Simulation summary

Cs2SrSn2Se2S2 (C2/m) by HSE06 hybrid DFT (remark: doubtful: the cell and its end members may not have kept one structure) => energy of mixing from Cs2SrSn2Se4 and Cs2SrSn2S4 in the C2/m structure -0.554 meV/atom